Within r²SCAN molecular dynamics, the recoil ejection of RuCl from the surface of clean Ru(0001) surface after addition of 5.3 Cl/nm² (kick along the outward normal to the group fragment of 1 Ru and 1 Cl as a whole with ligands that it shared with its neighbours, which has 9 Ru-Ru and 2 Cl-Ru bonds to the surface and whose Ru lies 1.96 Å below the highest atom, 0.76 nm² cell at 0 K, one trajectory after a recoil of 9.321 eV) is found to have a magnetic moment within the fragment of 1 Ru and 1 Cl's atomic spheres (at 15.41 fs) of 0.00 μB, a magnetic moment within the fragment of 1 Ru and 1 Cl's atomic spheres (at 31.72 fs) of 2.17 μB, a magnetic moment within the fragment of 1 Ru and 1 Cl's atomic spheres (at 49.36 fs) of 2.67 μB, a magnetic moment within the fragment of 1 Ru and 1 Cl's atomic spheres (at 69.58 fs) of 2.92 μB, a magnetic moment within the fragment of 1 Ru and 1 Cl's atomic spheres (at 91.24 fs) of 3.16 μB and a magnetic moment within the fragment of 1 Ru and 1 Cl's atomic spheres (at 118.25 fs) of 3.26 μB.